Calculated properties

| formula | functional | remark | formation energy referenced to gas-phase CH4, H2O, SiH4 and H2 [eV] |
|---|---|---|---|
| SiHOC(CH3)(CHC(CH3)(O)) adsorbed on Ir(100) | r2SCAN+rVV10//rev-vdW-DF2 | the same calculation in rev-vdW-DF2 missed its lab check | 1.25 |